Computed values

LiZrRhSn (space group F-43m) was studied in DFT (PBEsol) (remark: without LO-TO splitting), where its highest Γ-point phonon frequency equals 392 cm^-1. Within PET-OMat-S (machine-learned potential), PtCuAl (space group Imm2) is found to have a G_H of 56.04 GPa, an aggregate Young's modulus Y (VRH) of 150.9 GPa, a Poisson's ratio from the Hill-averaged bulk and shear moduli of 0.346, a longitudinal sound velocity v_l (polycrystalline) of 4.563 km s⁻¹, an isotropic aggregate V_S of 2.212 km s⁻¹ and a Debye temperature from elastic constants of 308.5 K. Within DFT (PBEsol), ScZrCuZn (space group P4mm) (remark: without LO-TO splitting) is found to have a highest Γ-point phonon frequency of 211 cm^-1. Within DFT (PBEsol), B3 ZnO (-1.6% uniaxial strain along [110]) is found to have a lowest zone-center optical phonon frequency (negative if imaginary) of 383.3 cm^-1. brownmillerite Sr2In2O5 (space group Ima2) (+2.4% biaxial strain in the (100) plane, other dimensions held) was studied in MACE-MPA-0 (machine-learned potential), where its energy relative to the unstrained structure equals 11.67 meV atom⁻¹ and its avg. in-plane stress (+ = tension) equals 4.513 GPa. MgRhZn (space group Pm) was studied in vdW-DF2, where its formation energy equals -0.4 eV atom⁻¹. Within PBEsol+DMFT, MnFe2Co3 (space group P4/mmm) is found to have a largest persistent d-electron local moment in the paramagnet of 3.397 μB and an instantaneous d-shell moment (maximum over sites) of 3.590 μB. TaNbN2 (space group Cmc21) was studied in HSEsol, where its calculated bandgap energy equals 0.0 eV. Within DFT (PBEsol), NbTi3C2N2 (space group I4/mmm) is found to have a lowest zone-center optical phonon frequency (negative if imaginary) of 180.2 cm^-1, a ρ_ab (phonon-limited, 300 K) of 17.93 micro-ohm cm, a phonon-limited resistivity along the c axis at 300 K of 25.52 micro-ohm cm, an electron-phonon coupling constant λ of 0.607 and an electron mean free path at 300 K of 4.774 nm. Within DFT (PBEsol), Cs4TlCl5 (space group I4) (-1.2% uniaxial strain along [100]) is found to have a lowest zone-center optical phonon frequency (negative if imaginary) of 33.53 cm^-1, an average high-frequency dielectric constant of 2.791 and a direction-averaged n(0) of 1.671. Within PBEsol+D3(BJ), Mg4ZnO5 (space group I4/mmm) (at 9 GPa) is found to have a calculated bandgap energy of 3.1 eV. Within SOGGA11, Cd3HgSTe3 (space group P3m1) is found to have an elastic tensor component C13 of 18.29 GPa, an elastic tensor component C33 of 48.35 GPa, an elastic tensor component C44 of 10.95 GPa, a Poisson's ratio from the Hill-averaged bulk and shear moduli of 0.316, a longitudinal sound velocity v_l (polycrystalline) of 2.890 km s⁻¹ and an isotropic aggregate V_S of 1.500 km s⁻¹. Within AM05, SrCaNI (space group P-3m1) is found to have a G_H of 30.28 GPa, an aggregate Young's modulus Y (VRH) of 75.09 GPa, an elastic tensor component C11 of 95.51 GPa, an elastic tensor component C12 of 32.19 GPa and an elastic tensor component C13 of 21.85 GPa. Within DFT-LDA, PtMnTe4 (space group P2/m) (remark: not the ground state) is found to have a net magnetic moment μ of 0.5 μ_B/atom. Al3PSb2 (space group P3m1) (on the lattice of Ga3PSb2) was studied in PET-OMat-S (machine-learned potential), where its lowest zone-center optical phonon frequency (negative if imaginary) equals 43.98 cm^-1. Within hybrid DFT (HSE06), Ir2ZnGa (space group P4/mmm) is found to have a bulk modulus K of 239 GPa.